Calculated properties

| formula | space group | case | functional | remark | result | experimental value |
|---|---|---|---|---|---|---|
| C-type Y₂O₃ | - | tin substituting for yttrium, on Y bonded to 6 O at 2.28 Å on average, magnetization 0 μB per cell at charge +1 and 1 μB per cell at charge 0 | DFT-r2SCAN | one charge is never the lowest (negative U); this method missed its lab check | E(+/0) - E_VBM 3.72 eV; E_CBM - E(+/0) 0.95 eV | - |
| Pb₂ZrTiO₆ | R3m, #160 | platinum interstitial | G₀W₀@r2SCAN + r2SCAN relaxation energies | a lower state may be missing; spin-orbit coupling matters here, and is left out; less sure for a partly filled d or f shell; a charge may not be stable; the host's gap is unsure; not converged with the cell's size; not checked against measurements | E(4+/3+) - E_VBM 1.16 eV; E(3+/2+) - E_VBM 1.07 eV | - |
| alpha-Al₂O₃ | R3̄c, #167 | complex formed by zirconium substituting for aluminum and germanium substituting for aluminum, minimum-energy configuration at every charge state | DFT-HSE06 | not checked against measurements | E(-/2-) - E_VBM 6.89 eV; d(ET − EV)/dp, -1/-2 level 31 meV/GPa; pressure coefficient of the depth of the (-1/-2) charge transition level below the conduction band edge 20 meV/GPa | - |
| InAl7N8 | Cm | Au on In's site, an ordered alloy | r2SCAN with HSE06 band edges | spin-orbit coupling matters here, and is left out; less sure for a partly filled d or f shell; a charge may not be stable; the host's gap may be too narrow | E(2+/+) - E_VBM 0.21 eV; E_CBM - E(2+/+) 4.32 eV | - |
| β-Si₃N₄ | - | complex formed by a hydrogen interstitial and a hydrogen interstitial, total magnetic moment 1 μB for q = -1 and 0 μB for q = -2, metastable configuration at q = -2 | DFT-HSE06 | one charge is never the lowest (negative U); the pair isn't bound at some charges | E(-/2-) - E_VBM 5.36 eV; E_CBM - E(-/2-) 0.41 eV | - |
| zinc-blende GaSb | F-43m | Ti on Ga's site, in its lowest form at each charge | DD-r2SCAN | not checked against measurements | E(0/-) - E_VBM 0.47 eV; d(ET − EV)/dp, 0/-1 level 5 meV/GPa; pressure coefficient of the depth of the (0/-1) charge transition level below the conduction band edge 140 meV/GPa | - |
| cubic BAs | F4̄3m, #216 | manganese substituting for boron, minimum-energy configuration at every charge state | DFT-r2SCAN | not checked against measurements | E(0/-) - E_VBM 0.46 eV; d(ET − EV)/dp, 0/-1 level 7 meV/GPa; pressure coefficient of the depth of the (0/-1) charge transition level below the conduction band edge -14 meV/GPa | - |
| InAl3P4 | P-43m | Ce on In's site, an ordered alloy | DD-RSH-CAM | less sure for a partly filled d or f shell; a charge may not be stable; not checked against measurements | E(+/0) - E_VBM 0.07 eV; E_CBM - E(+/0) 2.48 eV | - |
| MgZn3Se4 | P-43m | La on Mg's site, an ordered alloy | HSE06 + a hydrogenic model with r2SCAN's band mass | less sure for a partly filled d or f shell; the host's gap may be too narrow; this method missed its lab check | E(+/0) - E_VBM 2.61 eV; E_CBM - E(+/0) 0.03 eV | - |
| rutile SnO₂ | P4₂/mnm, #136 | palladium substituting for tin, minimum-energy configuration at every charge state | DFT-HSE06 | not checked against measurements | E(+/0) - E_VBM 0.23 eV; d(ET − EV)/dp, +1/0 level -3 meV/GPa; pressure coefficient of the depth of the (+1/0) charge transition level below the conduction band edge 58 meV/GPa | - |
| ceria (CeO₂) | - | nickel substituting for cerium | G₀W₀@r2SCAN + r2SCAN relaxation energies | less sure for a partly filled d or f shell; r2SCAN misplaces the host's 4f levels; the host's gap may be too narrow; a doubtful quasiparticle; not converged with the cell's size; not checked against measurements | E(-/2-) - E_VBM 2.16 eV | - |
| diamond cubic Si | Fd-3m | Sn on Si's site next to interstitial N, net spin 1 μB at charge 0 and 0 μB at charge -1, in a metastable form at charge 0 | DD-r2SCAN | - | E(0/-) - E_VBM 1.03 eV; E_CBM - E(0/-) 0.12 eV | - |
| InP | - | nickel substituting for indium, minimum-energy configuration at every charge state | DFT-r2SCAN | - | E(0/-) - E_VBM 0.42 eV; d(ET − EV)/dp, 0/-1 level 6 meV/GPa; pressure coefficient of the depth of the (0/-1) charge transition level below the conduction band edge 79 meV/GPa | InP (F-43m): defect level above the valence band = 0.48 eV (for Ni, first acceptor, substitutional, DLTS) |
| m-HfO₂ | - | complex formed by a copper interstitial and sulfur substituting for oxygen, minimum-energy configuration at every charge state | DD-r2SCAN | not checked against measurements | E(2+/+) - E_VBM 2.69 eV; d(ET − EV)/dp, +2/+1 level -23 meV/GPa; pressure coefficient of the depth of the (+2/+1) charge transition level below the conduction band edge 30 meV/GPa | - |
| Al₇BN₈ | Cm, #8 | gold interstitial, ordered alloy | DD-RSH-CAM | a lower state may be missing; spin-orbit coupling matters here, and is left out; less sure for a partly filled d or f shell; this method missed its lab check | E(+/-) - E_VBM 4.40 eV; E_CBM - E(+/-) 1.50 eV | - |
| ZrSiO₄ | I4₁/amd, #141 | tantalum substituting for silicon | DFT-HSE06 | spin-orbit coupling matters here, and is left out; less sure for a partly filled d or f shell; the carriers may be the host's own; a charge may not be stable; the host's gap may be too narrow; this method missed its lab check | E(0/2-) - E_VBM 5.97 eV; E_CBM - E(0/2-) 0.49 eV; E(2-/3-) - E_VBM 6.07 eV; E_CBM - E(2-/3-) 0.39 eV | - |
| HfSiO4 | I41/amd | Cu on Hf's site, net spin 4 μB at charge +1 and 3 μB at charge 0 | HISS | the same atoms are lower as another defect; the spin is unsure; this method missed its lab check | E(+/0) - E_VBM 1.14 eV; E_CBM - E(+/0) 7.07 eV | - |
| inverse spinel Zn₂SnO₄ | P4₁22, #91 | copper interstitial | DD-RSH-CAM + a hydrogenic model with r2SCAN's band mass | a lower state may be missing; less sure for a partly filled d or f shell; the host's gap may be too wide; this method missed its lab check | E(+/0) - E_VBM 4.75 eV; E_CBM - E(+/0) 0.03 eV | - |
| Ga on In's site beside a vacancy of Se in free-standing monolayer InSe | - | - | r2SCAN+rVV10 | such values missed their lab check | E(2+/+) - E_VBM -0.17 eV; E_CBM - E(2+/+) 2.24 eV; (+2/+1) charge transition level relative to the vacuum level -6.44 eV; E(+/0) - E_VBM 0.25 eV; E_CBM - E(+/0) 1.82 eV; (+1/0) charge transition level relative to the vacuum level -6.02 eV | - |
| Ge | - | complex formed by a substitutional phosphorus impurity and a substitutional arsenic impurity, spin-polarized, total moment 0 μB at charge state +2 and 1 μB at charge state +1 | DD-r2SCAN | the pair isn't bound at some charges | E(2+/+) - E_VBM 0.12 eV; E_CBM - E(2+/+) 0.58 eV | - |
| GaN | - | complex formed by a native gallium interstitial and phosphorus substituting for nitrogen, total magnetic moment 0 μB for q = +3 and 1 μB for q = +2, metastable configuration at q = +3 | DD-r2SCAN | one charge is never the lowest (negative U) | E(3+/2+) - E_VBM 2.03 eV; E_CBM - E(3+/2+) 1.66 eV | - |
| rhombohedral BaTiO₃ | R3m, #160 | lithium substituting for barium | DFT-HSE06 | the host's gap is unsure; not checked against measurements | E(3+/+) - E_VBM 0.86 eV; E_CBM - E(3+/+) 3.30 eV; E(+/-) - E_VBM 0.91 eV; E_CBM - E(+/-) 3.24 eV | - |
| zinc-blende ZnS | F-43m | P on Zn's site | DD-RSH-CAM | - | E(3+/+) - E_VBM 1.35 eV; E_CBM - E(3+/+) 2.75 eV; E(+/0) - E_VBM 2.37 eV; E_CBM - E(+/0) 1.73 eV; E(0/-) - E_VBM 3.09 eV; E_CBM - E(0/-) 1.00 eV | ZnS (phase not stated): defect level above the valence band = 550 meV (for P, acceptor) |
| Ge4Se3S | P-1 | H on Se's site, an ordered alloy, on the 2i site with 3 Ge neighbours at a mean 2.57 Å | r2SCAN+rVV10 with HSE06 band edges | this method missed its lab check | E(+/-) - E_VBM 0.56 eV; E_CBM - E(+/-) 0.90 eV | - |
| an extra In atom in amorphous Zr2Al2O7 | - | mean over cells' lowest sites | r2SCAN+rVV10 on r2SCAN geometries | not checked against measurements; a learned potential made the glass; charge or spin leaves the guest in some cells | E(+/0) - E_VBM 3.57 eV | - |
| WO₃ | P2₁/c, #14 | bismuth substituting for tungsten | r2SCAN with HSE06 band edges | spin-orbit coupling matters here, and is left out; the host's gap is unsure; the carriers probably lie mostly on the host's atoms; this method missed its lab check | E(3+/-) - E_VBM 0.97 eV; E_CBM - E(3+/-) 2.13 eV | - |
| In₃AlAs₄ | P4̄3m, #215 | beryllium substituting for aluminum, ordered alloy | HSE06 + a hydrogenic model with r2SCAN's band mass | spin-orbit coupling matters here, and is left out; not checked against measurements | E(0/-) - E_VBM 0.04 eV; E_CBM - E(0/-) 0.99 eV | - |
| luzonite-type Ga₃AlAs₄ | - | magnesium substituting for gallium, ordered alloy | r2SCAN with HSE06 band edges + a hydrogenic model with r2SCAN's band mass | this method missed its lab check | E(0/-) - E_VBM 0.04 eV; E_CBM - E(0/-) 1.63 eV | - |
| 4H-SiC | P6₃mc, #186 | complex formed by a missing carbon atom and nitrogen substituting for carbon, C h site and C k site, spin polarization 0 μB at q=+3, 1 μB at q=+2, metastable atomic arrangement at q=+2 | DD-r2SCAN | the pair isn't bound at some charges | E(3+/2+) - E_VBM 1.24 eV; E_CBM - E(3+/2+) 2.26 eV | - |
| wurtzite BeO | P6₃mc, #186 | complex formed by a missing beryllium atom and fluorine substituting for oxygen, minimum-energy configuration at every charge state | DFT-HSE06 | the spin is unsure; not checked against measurements | E(+/0) - E_VBM 1.16 eV; d(ET − EV)/dp, +1/0 level 0 meV/GPa; pressure coefficient of the depth of the (+1/0) charge transition level below the conduction band edge 50 meV/GPa | - |
| hawleyite (CdS) | - | rhenium substituting for cadmium | r2SCAN with HSE06 band edges + a hydrogenic model with r2SCAN's band mass | spin-orbit coupling matters here, and is left out; less sure for a partly filled d or f shell | E(+/0) - E_VBM 2.08 eV; E_CBM - E(+/0) 0.03 eV | - |
| cubic La2O3 | Ia-3 | interstitial W | DD-RSH-CAM | a lower state may be missing; spin-orbit coupling matters here, and is left out; less sure for a partly filled d or f shell; r2SCAN misplaces the host's 4f levels; an unsure finite-size correction; the host's gap may be too wide; this method missed its lab check | E(6+/5+) - E_VBM 2.90 eV; E_CBM - E(6+/5+) 3.32 eV | - |